Simulation summary

orthorhombic La12InSi5 (Immm) by r2SCAN => magnetization 0.029 T, spin polarisation at the Fermi level 16 %